Simulation summary

[HISS] V_O+N near the SiO2-on-Si(001) interface (model 2), 0.8 Å from interface 1 on the Si side (remark: one site in one model; includes a wider rearrangement of the stack; its depth differs with its charge; the same calculation in HSE06 missed its lab check): transition level above valence band of Si (+1/0) = 0.71 eV
[r²SCAN] amorphous Ga-Zn-O with Ga:Zn = 5:1, O atom (neighbours Ga at 1.82 Å (which has 4 O), Ga at 1.89 Å (5 O), Ga at 1.94 Å (5 O); 3.33 Å from the defect) at interstitial H (charge -1; as H on metal; nearest metals Zn at 1.7 Å, Ga at 1.7 Å, Ga at 2.6 Å, Ga at 2.6 Å and Ga at 3.3 Å) (remark: not checked against measurements; a learned potential made the glass; usually not the lowest form at this charge; without the cell's charged background, about 0.2 eV higher per unit of positive charge; with the core hole its sign may differ): initial-state O 1s binding-energy shift (relative to its element's mean in the defect-free film) = -0.54 eV, initial-state O 1s binding-energy shift (relative to the same atom without the defect) = -0.56 eV
[PBEsol ΔSCF on r²SCAN geometries] wurtzite GaN in P63mc, B on Ga's site next to S on N's site, charge +1, atom: N with 1 B at 1.59 Å and 3 Ga at 1.99 to 2.03 Å, 1.6 Å from the defect (remark: such values missed their lab check): core-level N 1s binding-energy shift (relative to the perfect crystal) = 0.70 eV
[r²SCAN+rVV10] a single Na adatom on W(100) (remark: this method missed its lab check on metal adatoms; the program warned about an electronic state; the slab's magnetism may be an artefact): adsorption energy from the free atom (negative if bound) = -2.225 eV
[HSE] monoclinic hafnium oxide, Ca–C defect pair (Ca_Hf–C_O), charge-state-specific ground-state geometry (remark: the pair may not be bound; not checked against measurements): relaxation volume (charge -3, Fermi level at the valence band top) = 16.1 Å³, relaxation volume (charge -3, Fermi level at the conduction band bottom) = 15.9 Å³
[r²SCAN + T-matrix and Boltzmann transport] wurtzite zinc oxide, Cu-for-Zn substitution, 1 × 10^20 defects per cm^3, each with charge +1 and 2 unpaired electrons, no phonon scattering by free carriers (remark: this method missed its lab check on dopants that give free carriers; the defect's scattering is probably a little low; leaves out scattering by the defect's spin or reorientation; the change in the bonds probably reaches beyond the atoms calculated; the longest shear waves are probably too slow; sensitive to a small gap between the defect's levels): mean phonon-defect scattering rate from the force-constant change alone (0.5 THz) = 0.047 ns⁻¹, mean phonon-defect scattering rate from the force-constant change alone (1 THz) = 0.60 ns⁻¹
[r²SCAN] monoclinic Al7 B1 N8 in Cm, C-for-B substitution, ordered phase of the alloy: Bader charge of the C atom (defect charge -2) = -0.12 e
[r²SCAN+rVV10] otherwise clean GaN(10-10), reaction CH3* + H* → CH4(g) (recombinative desorption) at two bonded surface atoms (B-CH3 and N-H), 1.32 nm² cell: C-H distance at the transition state (a bond that the reaction forms) = 1.33 Å, B-C distance at the transition state (a bond that the reaction breaks) = 1.92 Å, N-H distance at the transition state (a bond that the reaction breaks) = 1.40 Å, lower bound on the transition state's imaginary frequency = 1379 cm-1
[r²SCAN] amorphous In-Zn-O with In:Zn = 5:1, O atom (bonded to 3 In and 1 Zn; 3.46 Å from the defect) at interstitial H (charge -1; as H on metal; nearest metals In at 1.9 Å, In at 2.0 Å, Zn at 2.7 Å, In at 3.2 Å and In at 3.4 Å) (remark: such values missed their lab check; a learned potential made the glass; usually not the lowest form at this charge): quadrupole coupling C_Q of ¹⁷O = 3.01 MHz, field-gradient asymmetry η = 0.67
[G0W0@ωB97X-D3(BJ)//ωB97X-D3(BJ)] gaseous SiH2(OiPr), name: dihydrido(isopropoxo)silicon (remark: not checked against measurements): binding energy of occupied level 1 (counted from the highest, with levels of like energy grouped) = 8.1 eV, binding energy of occupied level 2 (counted from the highest, with levels of like energy grouped) = 11.1 eV, binding energy of occupied level 3 (counted from the highest, with levels of like energy grouped) = 11.4 eV, binding energy of occupied level 4 (counted from the highest, with levels of like energy grouped) = 11.8 eV, binding energy of occupied level 5 (counted from the highest, with levels of like energy grouped) = 12.3 eV, binding energy of occupied level 6 (counted from the highest, with levels of like energy grouped) = 13.2 eV
[optB88-vdW//rev-vdW-DF2] CH2C(a) → CH2(a) + C(a) on a tetragonal MoSi2(112) slab terminated by Si (remark: the same calculation in rev-vdW-DF2 missed its lab check; the surface itself rearranges; the saddle has no imaginary mode on a rigid slab): activation barrier from the adsorbed reactant = 1.30 eV
[HSE06 on r²SCAN+rVV10 geometries] polar orthorhombic Hf0.5Zr0.5O2 (space group Pca2_1) with 3.12% of the cations replaced by La and 1.56% of the anions replaced by F, zero stress, single Zr16Hf15LaO63F SQS, lowest-energy unconstrained switching path found, 32 f.u. reversed: calculated band gap (at the transition state) = 5.7 eV